Computed values

[HSE06 hybrid DFT] diamond-cubic Ge, Ag_Ge defect, net spin 2 μB at charge -1 and 1 μB at charge -2 (remark: the spin is unsure): (1−/2−) double acceptor level above the valence band = 0.53 eV, (1−/2−) double acceptor level below the conduction band = 0.26 eV [experiment: Ge (Fd-3m): defect level below the conduction band = 0.302 eV (for Ag, acceptor, -/2-, substitutional, not corrected for capture barrier, DLTS), defect level below the conduction band = 0.28 eV (for Ag, acceptor, second of three levels)]
[r2SCAN with HSE06 band edges + a hydrogenic model with r2SCAN's band mass] 3C-SiC in F-43m, Bi on C's site (remark: spin-orbit coupling matters here, and is left out; this method missed its lab check): (1+/0) donor level above the valence band = 2.19 eV, (1+/0) donor level below the conduction band = 0.04 eV
[DD-r2SCAN] monoclinic InGaZnO4 in P2/m, N_O-Sn_Ga associate, with its cations ordered, in its lowest form at each charge (remark: its two charges lie on unlike sites or axes; not checked against measurements): (1+/0) donor level above the valence band = 1.99 eV, pressure coefficient of the energy separation from the VBM up to the (+1/0) level = -15 meV/GPa, shift per unit pressure of the (+1/0) trap depth measured from the conduction band edge, EC − ET = 38 meV/GPa
[r2SCAN+rVV10] Pd_Pt in free-standing monolayer 1T-PtS2 (remark: such values missed their lab check): (0/1−) acceptor level above the valence band = 2.13 eV, (0/1−) acceptor level below the conduction band = -0.07 eV, ε(0/-1) vs. vacuum = -4.55 eV
[r2SCAN with HSE06 band edges] beta-Ga2O3, Pt_i defect (remark: a lower state may be missing; spin-orbit coupling matters here, and is left out; less sure for a partly filled d or f shell; the host's gap may be too narrow): (2+/0) transition level above the valence band = 2.42 eV, (2+/0) transition level below the conduction band = 1.78 eV
[rev-vdW-DF2] single Mo-for-S substitution in a freestanding 2H-MoS2 monolayer strained in plane to εxx = εyy = −2% (remark: such values missed their lab check): (1+/0) donor level above the valence band = 0.48 eV, (1+/0) donor level below the conduction band = 1.33 eV, ε(+1/0) vs. vacuum = -5.59 eV, (0/1−) acceptor level above the valence band = 1.52 eV, (0/1−) acceptor level below the conduction band = 0.29 eV, ε(0/-1) vs. vacuum = -4.55 eV
[HSE06 hybrid DFT] Cu adatom defect in free-standing monolayer h-BN (remark: such values missed their lab check): (1+/0) donor level above the valence band = 1.42 eV, ε(+1/0) vs. vacuum = -5.15 eV, (0/1−) acceptor level above the valence band = 4.72 eV, ε(0/-1) vs. vacuum = -1.85 eV
[G₀W₀@r2SCAN + r2SCAN relaxation energies] wurtzite BeO, Si_i defect (remark: a lower state may be missing; not converged with the cell's size; an unsure finite-size correction; the host's gap may be too narrow; not checked against measurements): (2−/4−) transition level above the valence band = 8.46 eV
[HSE06 hybrid DFT] vacancy of Pt beside a vacancy of Se in free-standing monolayer 1T-PtSe2 (remark: an unsure charge correction; such values missed their lab check): (2+/1+) double donor level above the valence band = -0.41 eV, (2+/1+) double donor level below the conduction band = 2.39 eV, ε(+2/+1) vs. vacuum = -6.54 eV, (1−/2−) double acceptor level above the valence band = 2.26 eV, (1−/2−) double acceptor level below the conduction band = -0.29 eV, ε(-1/-2) vs. vacuum = -3.87 eV
[r2SCAN meta-GGA] diamond cubic Si, Sn_Si-H_i associate, net spin 0 μB at charge +1 and 1 μB at charge 0, in a metastable form at charge +1 (remark: one charge is never the lowest (negative U); one charge would lose its carrier to a band; this method missed its lab check): (1+/0) donor level above the valence band = -0.08 eV, (1+/0) donor level below the conduction band = 0.85 eV
[HSE06 on r2SCAN geometries] extra K atom in porous OSG (SiCOH) with CH3:Si = 2:3, mean over cells' lowest sites (remark: not checked against measurements; the glass is a bond-switching model; charge or spin leaves the guest in some cells): (1+/0) donor level above the valence band = 6.03 eV
[r2SCAN with HSE06 band edges] zincblende CdS, C_i defect (remark: a lower state may be missing; an unsure finite-size correction): (4+/3+) transition level above the valence band = 0.30 eV, (4+/3+) transition level below the conduction band = 1.81 eV, (3+/1+) transition level above the valence band = 0.75 eV, (3+/1+) transition level below the conduction band = 1.36 eV
[DD-RSH-CAM + a hydrogenic model with r2SCAN's band mass] wurtzite ZnO in P63mc, Sc on Zn's site (remark: less sure for a partly filled d or f shell; the host's gap may be too wide; this method missed its lab check): (1+/0) donor level above the valence band = 3.91 eV, (1+/0) donor level below the conduction band = 0.03 eV
[HSE06 hybrid DFT] 2H-AlN, H_i defect, net spin 1 μB at charge 0 and 0 μB at charge -1 (remark: one charge is never the lowest (negative U)): (0/1−) acceptor level above the valence band = 2.38 eV, (0/1−) acceptor level below the conduction band = 3.21 eV
[r2SCAN with HSE06 band edges + a hydrogenic model with r2SCAN's band mass] tetragonal ordered Ge0.25Si0.75 in P-4m2, Sb_Si defect, an ordered alloy, on the 2g site with 2 Si + 2 Ge neighbours at a mean 2.38 Å (remark: this method missed its lab check): (1+/0) donor level above the valence band = 0.90 eV, (1+/0) donor level below the conduction band = 0.03 eV
[r2SCAN meta-GGA] O_i in a-In-Zn-O (In:Zn = 1:2), at a site where it rests at charge 0 as a peroxide ion, with O bonded to Zn at 2.04 Å, Zn at 2.05 Å, Zn at 2.11 Å, and O bonded to Zn at 2.01 Å, Zn at 2.02 Å (remark: a learned potential made the glass; not checked against measurements, and a related check on crystals missed; one site in one model; in a larger cell the conduction band may take its electrons): (0/2−) transition level above the valence band = 0.76 eV